the Rb2ZnAsH (010) surface in P21/m (8.4 Å film) was studied in BEEF-vdW, where its electron affinity equals 1.95 eV.
the RbGaSbH (11-20) surface in P3m1 (6.5 Å film) was studied in HISS, where its electron affinity equals 2.47 eV.
Within PBEsol, the ZrNH (110) surface in F-43m (8.8 Å film) is found to have an electron affinity of 3.01 eV.
A 2D sheet of ZrS2Br2 in C2/m (3 layers) was studied in r²SCAN+D3(BJ)-ATM, where its electron affinity equals 4.58 eV.
A sheet of WMoO6 in Pm (2 layers) was studied in HSE06@PBE (remark: doubtful), where its electron affinity equals 7.54 eV.
A thin (11-20)-oriented layer of Mg2PbS3 (about 8 Å thick (on the ordered crystal's own axes), with Sn for the outermost Pb) was studied in r2SCAN, where its electron affinity equals 3.36 eV.
the K4ZnSb2 (11-20) surface in R-3m (5.9 Å film) was studied in r2SCAN, where its electron affinity equals 1.27 eV.
the TiGeO4 (110) surface in C2/m (7.0 Å film) was studied in r2SCAN, where its electron affinity equals 4.70 eV.
the lithium azide (11-20) surface in R-3m (6.5 Å film) was studied in r2SCAN, where its electron affinity equals 1.98 eV.
Within HSE06, the BaCaSi (010) surface in Pnma (5.0 Å film) is found to have an electron affinity of 2.11 eV.
Within LDA, the (110) surface of Pb3SnSe4 in P4/mmm (6.1 Å film) is found to have an electron affinity of 3.42 eV.
the ScAsSe (001) surface in Pnma (9.0 Å film) was studied in HISS, where its electron affinity equals 4.33 eV.